DFT results

NaNiPt2O6 (C2/m) | r2SCAN | energy of formation: -1.0 eV per atom
InO (Pbca), (001) surface | r2SCAN | surface energy: 0.9 J/m²
WScB₃ (Cmcm), (010) surface | the study of adsorption in HSE06+D4 (starting from r2SCAN's structures) | adsorption energy of O by HSE06+D4: -2.864 eV
MnO₂ (Fd-3m) | r2SCAN+U | bulk modulus: 112 GPa [lab value: MnO2 (pyrolusite, P42/mnm): bulk modulus 260 GPa (isothermal)]
K3InAs2 (Ibam) | r2SCAN+rVV10 | bulk modulus: 19 GPa
TiYSi (P4/nmm) | r2SCAN+rVV10 | surface energy of the lowest termination of the easiest face: 0.98 J/m² | work function of the lowest termination of the easiest face: 2.94 eV
FeTaSi (Pnma), (101) surface | r2SCAN | adsorption energy of F by r2SCAN: -2.114 eV
LaCs₃I₆ (P4₂/m) | r2SCAN+U, at the ground state's structure | estimated depth of Ce³⁺'s 5d level below the conduction band: 0.69 eV